Crystal  Space group  Functional  Result
RbTlSb₂Te₄  R-3m  r2SCAN+rVV10  lowest optical phonon frequency 29 1/cm; highest zone-centre phonon wavenumber with the longitudinal-optical (LO) correction 162 1/cm
Li₅I₂Br₃  I4/mmm  r2SCAN+D4  lowest optical phonon frequency 40 1/cm; highest zone-centre phonon wavenumber with the longitudinal-optical (LO) correction 365 1/cm; total bandwidth of hyperbolic dispersion 254 1/cm; lowest polar transverse optical phonon frequency ωTO 44 1/cm
LiSc(CN₂)₂  P2/m  r2SCAN+rVV10  lowest optical phonon frequency 157 1/cm; highest zone-centre phonon wavenumber with the longitudinal-optical (LO) correction 2261 1/cm; total bandwidth of hyperbolic dispersion 585 1/cm
RbBeBr₃  Immm  r2SCAN+rVV10  lowest optical phonon frequency 20 1/cm; highest zone-centre phonon wavenumber with the longitudinal-optical (LO) correction 603 1/cm; total bandwidth of hyperbolic dispersion 105 1/cm; lowest polar transverse optical phonon frequency ωTO 53 1/cm